Calculated properties

Within PET-OMat-S (machine-learned potential), In₃NiPd (P3̄m1) is found to have a wavenumber of the lowest-lying optical phonon at the Brillouin zone centre (negative if imaginary) of 54.48 cm^-1.